Al2O3 on gallium-terminated (001) GaAs, added Cl atom (bonded to 1 Ga at 2.22 Å; 0.5 Å into the amorphous Al2O3 from the interface) at a Ga dangling bond (backed by two As and one O) with added Cl (charge 0; 0.2 Å into the GaAs from the interface) in a stack by HSE06 ΔSCF (remark: atoms' shifts narrowly missed their lab check; one small model of the interface) → Cl 2p3/2 BE referenced to the GaAs VBM (calibrated to a single experimental peak) 198.10 eV